Computed values

compound & space group & theory & result \\
\hline
Cr$_{5}$NiRh$_{6}$ & Immm, No. 71 & r2SCAN & average atomic basin volume of chromium from Bader analysis 10.2 Å^3; average atomic basin volume of nickel from Bader analysis 11.1 Å^3; average atomic basin volume of rhodium from Bader analysis 16.2 Å^3 \\
BaMgPt2Zn & I-4m2 & r2SCAN & ρλ product along the least favorable axis 21.8 ×10⁻¹⁶ Ω m² \\
La2Ag5Zn12 & R-3m & r2SCAN & lanthanum 5d occupation number per atom 3.1; barycentre of the filled part of the La 5d band referenced to the Fermi energy -1.96 eV; lanthanum 4f occupation number per atom 0.2; barycentre of the filled part of the La 4f band referenced to the Fermi energy -1.62 eV; silver 4d occupation number per atom 9.8; barycentre of the filled part of the Ag 4d band referenced to the Fermi energy -5.26 eV \\
RbLaVS4 & P-1 & HSE06 & calculated minimum direct band gap 1.86 eV \\
CuMn$_{2}$Ti$_{3}$(PO$_{4}$)$_{6}$ & P1, No. 1 & r2SCAN+U & NN P–O separation 1.48 Å; NN Ti–O separation 1.85 Å; NN Cu–O separation 1.90 Å; NN Mn–O separation 2.11 Å \\
ordered ScIn$_{0.2}$Ga$_{0.8}$ & P4/mmm, No. 123 & r2SCAN & calculated energy band gap 0.00 eV \\
La$_{2}$Pd$_{4}$Sn$_{3}$Ge & P-4m2, No. 115 & r2SCAN & germanium 4p occupation number per atom 2.8; barycentre of the filled part of the Ge 4p band referenced to the Fermi energy -3.00 eV \\
Ti$_{4}$CrSi$_{3}$ & I4/mcm, No. 140 & r2SCAN & ω$_{p}$ 2.00 eV; v$_{F}$,rms 2.09 ×10⁵ m/s; bulk resistivity × electron mean free path 27.9 ×10⁻¹⁶ Ω m²; lowest Drude plasma frequency 1.75 eV; largest principal value of ω$_{p}$ 2.43 eV; electrical resistivity times electron mean free path (ρ·λ) for transport along the best axis 20.2 ×10⁻¹⁶ Ω m² \\
BaLa$_{5}$In$_{6}$ & P2/m, No. 10 & r2SCAN & colour parameter L* 82; CIELAB red-green coordinate a* -1; colour coordinate b* 4; CIELAB chroma C* 4 \\
Sb$_{2}$P$_{5}$O$_{16}$ & Pc, No. 7 & r2SCAN & oxygen 2p occupation number per atom 4.9; O 2p-band center vs. VBM (occupied states) -4.51 eV \\
Tl$_{2}$VI$_{4}$Cl$_{2}$ & C2/m, No. 12 & r2SCAN+U+rVV10 shifted to the HSE06 gap & n (λ = 589 nm, E at 35° to c) 2.33; principal refractive index at 589 nm (39° from a) 2.25; RI at 589 nm (along b) 2.47 \\
Ti$_{2}$NiZn & P4mm, No. 99 & r2SCAN & ω$_{p}$ 4.06 eV; v$_{F}$,rms 3.69 ×10⁵ m/s; bulk resistivity × electron mean free path 11.7 ×10⁻¹⁶ Ω m²; lowest Drude plasma frequency 3.10 eV; largest principal value of ω$_{p}$ 4.47 eV; electrical resistivity times electron mean free path (ρ·λ) for transport along the best axis 9.70 ×10⁻¹⁶ Ω m² \\